Calculated properties

* TaW3N4 [#38]: PET-OMAD-S (machine-learned potential) formation energy -0.57 eV/atom
* Sc3InGa2N6 [Cm]: MACE-MPA-0 (machine-learned potential) formation energy -0.94 eV/atom
* BaCaMg4As4 [#10]: DFT (PBE) (remark: doubtful: it includes the strain energy of another functional's geometry) formation energy -0.94 eV/atom
* Pb4NF4Cl [#8]: r2SCAN+rVV10+SOC (remark: doubtful: it includes the strain energy of another functional's geometry) formation energy -1.45 eV/atom
* ZrTa5C6 [#164]: DFT (PBEsol) formation energy -0.73 eV/atom
* bismuth orthoniobate (BiNbO4) [#65]: DFT (PBEsol) formation energy -2.03 eV/atom
* Rh2NiCu2 [Immm]: DFT (PBEsol) formation energy 0.07 eV/atom
* disodium disulfide (NaS) [#216]: PBE+D3(BJ) formation energy -0.13 eV/atom [experiment: Na2S2 (P-62m): formation enthalpy = -397 kJ/mol, or -1.029 eV/atom (298 K)]
* TiTaNbN3 [Imm2]: DFT (PBEsol) formation energy -1.45 eV/atom
* WGePt [#38]: DFT (PBE) formation energy 0.06 eV/atom
* Nb3Co3SnGeSi2 [#6]: r2SCAN meta-GGA formation energy -0.23 eV/atom
* LiRuP [P-62m]: r2SCAN meta-GGA (remark: doubtful: it includes the strain energy of another functional's geometry) formation energy -0.67 eV/atom
* SrAl2TiO6 [#155]: SevenNet-0 (machine-learned potential) formation energy -2.84 eV/atom
* AgInSi [#107]: PET-OMat-S (machine-learned potential) (remark: doubtful: it includes the strain energy of another functional's geometry) formation energy 0.29 eV/atom
* cadmium monosulfide (CdS) [#187]: MACE-MPA-0 (machine-learned potential) (remark: doubtful: it includes the strain energy of another functional's geometry) formation energy -0.36 eV/atom [experiment: CdS (P63mc): formation enthalpy = -161.9 kJ/mol (single crystal, 298 K)]
* ordered In0.5Ga0.5Sb [#166]: DFT (PBEsol) formation energy 0.02 eV/atom
* Sc2InGaO6 [#164]: DFT (PBEsol) (remark: doubtful: it includes the strain energy of another functional's geometry) formation energy -2.69 eV/atom
* Sc2O2Se [#139]: DFT (PBEsol) (remark: doubtful: it includes the strain energy of another functional's geometry) formation energy -2.96 eV/atom
* Cu3Au-type NbIr3: DFT-LDA formation energy -0.63 eV/atom
* SiGe2C [#156]: DFT-LDA formation energy 0.58 eV/atom
* Y2Li2MgSn [#187]: DFT (PBE) formation energy -0.27 eV/atom
* HfTi2N3 [P-3m1]: DFT (PBE) (remark: doubtful: it includes the strain energy of another functional's geometry) formation energy -1.94 eV/atom
* GeZr2O6 [#21]: SevenNet-0 (machine-learned potential) formation energy -2.62 eV/atom
* fayalite (iron(II) orthosilicate): PBE+U formation energy -2.30 eV/atom [experiment: formation enthalpy = -1478 kJ/mol (fayalite, 298 K, calorimetry)]